Sc₂Fe₃Ir (space group R3̄m) | DFT-r2SCAN | total magnetic moment per atom 1.10 μB per atom
HfCrSb4 (space group Cm) | DFT-r2SCAN | total magnetic moment per atom 0.00 μB per atom
Ca2CePaP4 (space group P2/m) | DFT-r2SCAN | total magnetic moment per atom 0.12 μB per atom
Ca₂CoRhN₂ (space group Pmmm) | DFT-r2SCAN | total magnetic moment per atom 0.00 μB per atom
Y₃Co₂Si₄ (space group C2/m) | DFT-r2SCAN | total magnetic moment per atom 0.00 μB per atom
Sr₃IrN₃ (space group P6₃/m) | DFT-r2SCAN | total magnetic moment per atom 0.13 μB per atom
V₄CoGaC₂ (space group P6̄m2) | DFT-r2SCAN | total magnetic moment per atom 0.00 μB per atom
NiPd₅Ga₂ (space group Pbam) | DFT-r2SCAN | total magnetic moment per atom 0.17 μB per atom
EuV₂O₂F₈ (space group P1̄) | r²SCAN+rVV10 | total magnetic moment per atom 0.54 μB per atom
Rb₃K₃PuBr₈ (space group R3̄m) | r²SCAN+U | total magnetic moment per atom 0.40 μB per atom
La₂Rh₄SbAs₃ (space group P4̄m2) | DFT-r2SCAN | total magnetic moment per atom 0.09 μB per atom
Cs₂KSnF₈ (space group P2/m) | DFT-r2SCAN | total magnetic moment per atom 0.08 μB per atom
LaCeNiSe₄ (space group P2₁/m) | DFT-r2SCAN | total magnetic moment per atom 0.00 μB per atom
CuNb₂O₆ (space group C2) | r²SCAN+U | total magnetic moment per atom 0.11 μB per atom
CrOF (space group P2₁/c) | r²SCAN+U | total magnetic moment per atom 0.00 μB per atom
SrFeN₃ (space group Cmcm) | DFT-r2SCAN | total magnetic moment per atom 0.00 μB per atom
Mg₆CoTe₂ (space group P6̄2m) | DFT-r2SCAN | total magnetic moment per atom 0.00 μB per atom
KMn₃AlO₈ (space group Cm) | r²SCAN+U | total magnetic moment per atom 0.00 μB per atom
Sr₂TiPt₄Sn₃ (space group P4̄m2) | DFT-r2SCAN | total magnetic moment per atom 0.00 μB per atom
TiIr₃Ga₂ (space group Cmmm) | DFT-r2SCAN | total magnetic moment per atom 0.16 μB per atom
BaLa₂Ni (space group R3m) | DFT-r2SCAN | total magnetic moment per atom 0.05 μB per atom
ordered Ni₃Sn₀.₇₅Ge₀.₂₅ (space group P4/mmm) | DFT-r2SCAN | total magnetic moment per atom 0.03 μB per atom
PdPt3 (space group Pm-3m) | DFT-r2SCAN | total magnetic moment per atom 0.30 μB per atom
CrSn₃Br₂Cl₆ (space group C2/m) | r²SCAN+U+rVV10 | total magnetic moment per atom 0.00 μB per atom